First-principles data

Formula & System & Method & Remark & Result \\
\hline
clean Cu(111) surface & reaction C12H28NSi* + H2 → SiMe2(nOct)(NMe2) + H* at a full inhibitor layer of (dimethylamino)dimethyl(octyl)silane (bound by SiMe2(nOct)(NMe2) → SiC12H28N* + ½ H2; 1.3 per nm²), 10 Pa gas pressure, 1.48 nm² cell & transition-state theory on optB88-vdW//r2SCAN+rVV10 & r2SCAN+rVV10 missed its lab check on layers' densities and losses; crowded by its periodic images & log10 of the rate constant of the reverse reaction in s⁻¹ at 250 °C -1.4; log10 of the reaction probability at 250 °C -8.3 \\
bare TiN(100) & reaction [C6H6N]* + Si2Cl6 → Cl* + [C6H6N]Si(SiCl3)Cl2 at a full inhibitor layer of aniline (bound by aniline → C6H6N* + ½ H2; 4.5 per nm²), 1.78 nm² cell, gas at 10 Pa & transition-state theory on rev-vdW-DF2//r2SCAN+rVV10 & not checked against measurements; a higher saddle may lie on the way; its electronic state is in doubt; other bonds change too; with estimated vibrations & log10 of the rate constant of the reverse reaction in s⁻¹ at 400 °C -9.1 \\
bare Ru(0001) & reaction Ru(acac)2(CO)2 → Ru(acac)2(CO)* + CO* (Ru(acac)2(CO)2 = bis(acetylacetonato)dicarbonylruthenium) at a full inhibitor layer of butanethiol (bound by BuSH → C4H9S* + ½ H2; 5.7 per nm²), less one molecule per cell,, 1.57 nm² cell, gas at 10 Pa & transition-state theory on optB88-vdW//r2SCAN+rVV10 & not checked against measurements; a higher saddle may lie on the way; a product has no bond to the surface, and might desorb; from a constrained structure, not a true saddle; other bonds change too; the inhibitors move aside, over an unknown barrier; with estimated vibrations & log10 of the rate constant of the reverse reaction in s⁻¹ at 250 °C 9.3 \\
hydroxylated m-HfO$_{2}$(-111) (2.3 terminal OH/nm², 2.3 bridging OH/nm²) & reaction O-H* + HfCp(NMe2)3 → O-Hf(C5H5)(NMe2)2* + HNMe2 (HfCp(NMe2)3 = (cyclopentadienyl)tris(dimethylamido)hafnium), 10 Pa gas pressure, 1.31 nm² cell & transition-state theory on rev-vdW-DF2//r2SCAN+rVV10 & this method missed its lab check on sticking probabilities; a lower path may exist & log10 of the rate constant of the reverse reaction in s⁻¹ at 250 °C 9.7; log10 of the reaction probability at 250 °C -0.1 \\
clean W(110) surface & reaction Mo(cht)(CO)3 → Mo(cht)(CO)3* (between the inhibitors; Mo(cht)(CO)3 = tricarbonyl(cycloheptatriene)molybdenum) at a full inhibitor layer of 3-hexyne (bound by hexyne → C6H9* + ½ H2; 3.4 per nm²), less one molecule per cell,, 10 Pa gas pressure, 1.48 nm² cell & transition-state theory on rev-vdW-DF2//r2SCAN+rVV10 & not checked against measurements; from a constrained structure, not a true saddle; the top may be a constrained point on the way into the layer; with estimated vibrations & log10 of the rate constant of the reverse reaction in s⁻¹ at 250 °C -14.5; log10 of the reaction probability at 250 °C -6.2 \\